{"formula": "CaAl2Si2-type BaCd₂As₂", "xc": "r²SCAN+rVV10", "formation enthalpy [eV/atom]": -0.80}